Computed values

DFT (PBEsol) run on MgCd3STe3 (R3m) finished: C13 = 29.81 GPa, C33 = 70.55 GPa, C44 = 11.24 GPa, Poisson's ratio (Voigt–Reuss–Hill average) = 0.356, longitudinal sound velocity v_l (polycrystalline) = 3.445 km s⁻¹, polycrystalline transverse sound velocity = 1.629 km s⁻¹
HISS run on YSc3In2N6 (P3m1) finished: C13 = 100.5 GPa, C33 = 431.0 GPa, C44 = 123.4 GPa, Poisson's ratio (Voigt–Reuss–Hill average) = 0.231, longitudinal sound velocity v_l (polycrystalline) = 8.041 km s⁻¹, polycrystalline transverse sound velocity = 4.753 km s⁻¹
DFT (PBEsol) run on Lu2InSe (R-3m) finished: C13 = 63.69 GPa, C33 = 109.7 GPa, C44 = 60.67 GPa, direction-averaged ω_p = 4.046 eV, ω_p (basal plane) = 4.187 eV, bare c-axis plasma frequency ω_p,c = 3.747 eV
DFT (PBEsol) run on MgY2Au (P4/mmm) finished: C13 = 43.66 GPa, C33 = 66.89 GPa, C44 = 34.74 GPa, direction-averaged ω_p = 3.556 eV, ω_p (basal plane) = 3.756 eV, bare c-axis plasma frequency ω_p,c = 3.117 eV
DFT (PBEsol) run on NbPdGe (I4mm) finished: C13 = 156.6 GPa, C33 = 231.0 GPa, C44 = 68.37 GPa, direction-averaged ω_p = 4.338 eV, ω_p (basal plane) = 4.849 eV, bare c-axis plasma frequency ω_p,c = 3.070 eV
DFT (PBEsol) run on In2AlPAs2 (P3m1) finished: C13 = 35.94 GPa, C33 = 122.2 GPa, C44 = 28.35 GPa, Poisson's ratio (Voigt–Reuss–Hill average) = 0.285, empirical Vickers hardness estimate = 4.865 GPa, longitudinal sound velocity v_l (polycrystalline) = 4.741 km s⁻¹
HSE06 hybrid DFT run on ZrAlZn (I4mm) finished: C13 = 76.76 GPa, C33 = 135.9 GPa, C44 = 86.15 GPa, Poisson's ratio (Voigt–Reuss–Hill average) = 0.325, longitudinal sound velocity v_l (polycrystalline) = 5.147 km s⁻¹, polycrystalline transverse sound velocity = 2.623 km s⁻¹
rVV10 run on GdAuSTe (R-3m) finished: C13 = 24.74 GPa, C33 = 49.10 GPa, C44 = 5.31 GPa, largest on-site spin moment = 6.909 μ_B, Poisson's ratio (Voigt–Reuss–Hill average) = 0.409